FeB-type SiTi (Pnma), (010) face, 3.6 Å film
functional: PBEsol
work function: 4.33 eV

t-O2Zr, (101) face, 11.8 Å film
functional: PET-MAD-S 1.6 (machine-learned potential)
surface energy: 1.27 J/m2
experiment: O2Zr (tetragonal, P42/nmc): mean surface energy = 0.9 J/m² (nanostructure, surface enthalpy, nanocrystalline samples, area from XRD crystallite size, oxide melt solution calorimetry)